First-principles data

Ba3 Ca1 Te4 [Cmmm] was studied in PBEsol (remark: without LO-TO splitting), where its maximum zone-center phonon frequency (no LO-TO splitting) equals 155 cm⁻¹.
Sc2InAl3N6 [P-3m1] (+1.6% biaxial strain in the (0001) plane) was studied in HSE06, where its calculated band gap equals 2.41 eV.
Within CAM-B3LYP, Ga2S3 [R-3c] is found to have a calculated minimum direct band gap of 4.157 eV. Experiment gives Ga2S3 (α, monoclinic, Cc) an optical gap of 3.44 eV.
Hf2AlO [P63/mmc] was studied in HSE06 (remark: doubtful: it includes the strain energy of another functional's geometry), where its ΔE_f equals -1.34 eV per atom.